Computed values

layered hexagonal (held flat) GaN with Zn on 8.33% of the cation sites and Si on 8.33% of the cation sites, stress-free, one quasi-random Ga40Zn4Si4N48 cell | r2SCAN+rVV10 (remark: the same calculation in HSE06 missed its lab check) | calculated energy gap (counting any defect levels): 1.9 eV
wurtzite BeO with Mg on 8.33% of the cation sites, stress-free, one quasi-random Be44Mg4O48 cell | HSE06 (remark: this method missed its lab check) | calculated energy gap (counting any defect levels): 8.8 eV
wurtzite GaN with Ca on 16.7% of the cation sites and Ti on 16.7% of the cation sites, stress-free, one quasi-random Ga32Ca8Ti8N48 cell | HSE06 (remark: this method missed its lab check) | calculated energy gap (counting any defect levels): 2.7 eV
polar orthorhombic (Pca21) ZrO2 with Te on 6.25% of the cation sites, stress-free, one quasi-random Zr30Te2O64 cell | HSE06 (remark: not checked against measurements) | calculated energy gap (counting any defect levels): 4.5 eV
wurtzite GaN alloyed with Ca and Zr at 8.33% and 8.33% of the cation sites, respectively, (0001) film at -2% biaxial strain, one quasi-random Ga40Ca4Zr4N48 cell | HSE06 on r2SCAN+rVV10 geometries (remark: this method missed its lab check) | calculated energy gap (counting any defect levels): 3.0 eV
wurtzite Al0.75Sc0.25N with Zr on 18.8% of the cation sites and compensating vacancies on 6.25% of the cation sites, stress-free, one quasi-random Al24Sc12Zr9N48 cell | PBEsol (remark: the same calculation in HSE06 missed its lab check) | calculated energy gap (counting any defect levels): 1.7 eV
the 180° domain wall on (31-40) in wurtzite BeO, an IDB* with a kink every 3½ cells, whose step moves those kinks, at -2% biaxial strain across the polar axis | HSE06 on r2SCAN+rVV10 geometries (remark: not checked against measurements; small changes of the gap are unreliable) | calculated energy gap (of a single domain, on the supercell's k-mesh): 10.0 eV | calculated energy gap (with the walls, on the supercell's k-mesh): 10.0 eV | VBM shift relative to a single domain: -0.02 eV | conduction-band edge shift relative to a single domain: -0.01 eV
Hf0.5Zr0.5O2 with the monoclinic P21/c structure, Al acceptors on 18.8% of the cation sublattice, O-site vacancies (4.69%) providing charge compensation, stress-free, one quasi-random Hf13Zr13Al6O61 cell | HSE06 (remark: not checked against measurements) | calculated energy gap (counting any defect levels): 5.5 eV
wurtzite AlN with La on 25% of the cation sites, with the dopants filling adjacent basal planes in turn, stress-free, Al36La12N48 cell | HSE06 (remark: this method missed its lab check) | calculated energy gap (counting any defect levels): 2.1 eV
B-doped wurtzite AlN with B on 4.17% of cation sites, (0001) film at +1% biaxial strain, one quasi-random Al46B2N48 cell | PBEsol (remark: the same calculation in HSE06 missed its lab check) | calculated energy gap (counting any defect levels): 3.9 eV
the 180° domain wall on (31-40) in wurtzite LiI, an IDB* with a kink every 3½ cells, whose step moves those kinks | r2SCAN+rVV10 (remark: not checked against measurements; small changes of the gap are unreliable) | calculated energy gap (of a single domain, on the supercell's k-mesh): 5.0 eV | calculated energy gap (with the walls, on the supercell's k-mesh): 5.0 eV | VBM shift relative to a single domain: 0.03 eV | conduction-band edge shift relative to a single domain: 0.00 eV
orthorhombic antipolar polymorph of HfO2 with Pbca symmetry, clamped to the polar phase's (001) plane at -1% biaxial strain, in its own lowest orientation | r2SCAN (remark: not checked against measurements) | calculated energy gap: 4.9 eV
P42/nmc HfO2 containing 1.56% uncompensated V_O per O site, stress-free, Hf32O63 cell | r2SCAN+rVV10 (remark: not checked against measurements) | calculated energy gap (counting any defect levels): 2.0 eV
a 7-layer stack of WSe2 in AbA BcB CaC AbA BcB CaC AbA stacking, sites lettered from the bottom, anions in capitals | r2SCAN+rVV10 (remark: not checked against measurements) | calculated energy gap: 1.1 eV
t-phase ZrO2 (P42/nmc) doped with 6.25% Ga (cation-site basis) and 3.12% F (anion-site basis), stress-free, one quasi-random Zr30Ga2O62F2 cell | HSE06 on r2SCAN+rVV10 geometries (remark: not checked against measurements) | calculated energy gap (counting any defect levels): 5.8 eV
perovskite cell of 8 SrTiO3 units with 4 of its titanium atoms replaced by hafnium, one quasi-random cell, stress-free, space group Cc | DD-PBE0 on r2SCAN+rVV10 geometries (remark: not checked against measurements) | calculated energy gap: 4.4 eV
TiO2 in the rutile structure with Bi on 2 of the Ti sites and 1 O site left vacant in 12 formula units, lowest arrangement found, stress-free, space group Pm | DD-PBE0 on r2SCAN+rVV10 geometries (remark: not checked against measurements; the rutile cell is partly reconstructed; the rutile cell can't hold a distortion that may lower it; its symmetry isn't settled) | calculated energy gap: 3.4 eV
monoclinic (P21/c) Hf0.5Zr0.5O2 with Ni on 6.25% of the cation sites and compensating vacancies on 3.12% of the O sites, stress-free, one quasi-random Hf15Zr15Ni2O62 cell | HSE06 on r2SCAN+rVV10 geometries (remark: not checked against measurements) | calculated energy gap (counting any defect levels): 4.4 eV
Y-doped wurtzite GaN with Y on 8.33% of cation sites, (0001) film at +1% biaxial strain, one quasi-random Ga44Y4N48 cell | PBEsol (remark: the same calculation in HSE06 missed its lab check) | calculated energy gap (counting any defect levels): 1.8 eV
rutile TiO2 with 1 Mg for Ti and 1 W for Ti in 8 formula units, lowest arrangement found, stress-free, space group P1 | LDA (remark: not checked against measurements) | calculated energy gap: 1.9 eV
tetragonal P42/nmc phase of Hf0.5Zr0.5O2 with La (6.25% of cation sites) and Si (3.12% of cation sites), charge-balanced by vacancies on 1.56% of the O sublattice, stress-free, one quasi-random Zr15Hf14La2SiO63 cell | HSE06 (remark: not checked against measurements; the tetragonal cell is distorted, and is tetragonal only on average) | calculated energy gap (counting any defect levels): 5.8 eV
wurtzite GaN alloyed with Zn and Ta at 4.17% and 2.08% of the cation sites, respectively, stress-free, one quasi-random Ga45Zn2TaN48 cell | HSE06 (remark: this method missed its lab check) | calculated energy gap (counting any defect levels): 3.0 eV
CaHfO3 perovskite, (001) film at +1% biaxial strain, space group P21/m | HSE06 on r2SCAN+rVV10 geometries (remark: not checked against measurements) | calculated energy gap: 6.2 eV
Pca2₁ Hf0.5Zr0.5O2 with 12.5% Ti on the cation sites, (001) film at 0% biaxial strain, one quasi-random Hf14Zr14Ti4O64 cell | HSE06 on r2SCAN+rVV10 geometries (remark: not checked against measurements) | calculated energy gap (counting any defect levels): 4.6 eV
tetragonal (P42/nmc) Hf0.5Zr0.5O2 with Y on 6.25% of the cation sites and compensating vacancies on 1.56% of the O sites, clamped to the polar phase's (001) plane at +3% biaxial strain, in its own lowest orientation, one quasi-random Hf15Zr15Y2O63 cell | PBEsol (remark: not checked against measurements; the tetragonal cell is distorted, and is tetragonal only on average) | calculated energy gap (counting any defect levels): 4.2 eV
Zr-doped tetragonal HfO2 (P42/nmc, 75% cation substitution) with dopants sequentially filling adjacent cation planes perpendicular to the a axis of the polar phase, stress-free, Zr24Hf8O64 cell | HSE06 | calculated energy gap (counting any defect levels): 5.8 eV
Hf0.5Zr0.5O2 with the monoclinic P21/c structure, Ca acceptors on 3.12% of the cation sublattice, O-site vacancies (1.56%) providing charge compensation, stress-free, one quasi-random Zr16Hf15CaO63 cell | HSE06 on r2SCAN+rVV10 geometries (remark: not checked against measurements) | calculated energy gap (counting any defect levels): 5.3 eV
P21/c HfO2 with 3.12% of the cations replaced by Al and 3.12% by V, stress-free, one quasi-random Hf30AlVO64 cell | PBEsol (remark: not checked against measurements) | calculated energy gap (counting any defect levels): 1.6 eV
cation-codoped polar orthorhombic ZrO2 containing Lu (12.5% of cation sites) and Nb (12.5% of cation sites), stress-free, one quasi-random Zr24Lu4Nb4O64 cell, lowest unconstrained path found for polarization reversal in 32 formula units | HSE06 on r2SCAN+rVV10 geometries | calculated energy gap (at the transition state): 4.7 eV
Hf0.5Zr0.5O2 in the polar orthorhombic Pca2_1 structure with Al replacing 12.5% and Ge replacing 6.25% of the cations, charge-balanced by vacancies on 3.12% of the O sites, stress-free, one quasi-random Hf13Zr13Al4Ge2O62 cell, uniform polarization reversal with the polar and spacer layers swapping roles | HSE06 on r2SCAN+rVV10 geometries (remark: the polar phase is strongly distorted; the band's highest image may be no saddle; another path to the same state is lower) | calculated energy gap (at the transition state): 5.4 eV
polar orthorhombic (Pca21) ZrO2 with La on 12.5% of the cation sites, Si on 6.25% of the cation sites and compensating vacancies on 3.12% of the O sites, stress-free, one quasi-random Zr26La4Si2O62 cell | HSE06 on r2SCAN+rVV10 geometries (remark: not checked against measurements; the polar phase is strongly distorted) | calculated energy gap (counting any defect levels): 5.2 eV
HfO2 with the monoclinic P21/c structure, Sm acceptors on 12.5% of the cation sublattice, O-site vacancies (3.12%) providing charge compensation, stress-free, one quasi-random Hf28Sm4O62 cell | r2SCAN (remark: not checked against measurements; 4f levels left out) | calculated energy gap (counting any defect levels): 4.3 eV